DFT results

MgSnZn₄O₆ (magnesium tin zinc oxide) (space group Cm); SevenNet-l3i5 (machine-learned potential); formation energy: -1.51 eV per atom